Computed values

r2SCAN predicts that a Ga atom (neighbours O at 1.76, 1.79 and 1.81 Å; nearest metal Zn at 3.10 Å; 2.25 Å from the defect) at an O vacancy (charge +2; the missing O was bonded to 1 In and 2 Ga; nearest metals Ga at 2.2 Å, In at 2.5 Å, Ga at 2.7 Å, Ga at 3.2 Å and In at 3.7 Å) in amorphous InGaZnO4 (cooled at 3 K/ps) (remark: not checked against measurements; a learned potential made the glass; includes a lasting rearrangement of the glass; without the cell's charged background, about 0.2 eV higher per unit of positive charge; with the core hole its sign may differ) has an initial-state Ga 1s binding-energy shift (relative to its element's mean in the defect-free film) of 0.83 eV and an initial-state Ga 1s binding-energy shift (relative to the same atom without the defect) of 1.06 eV.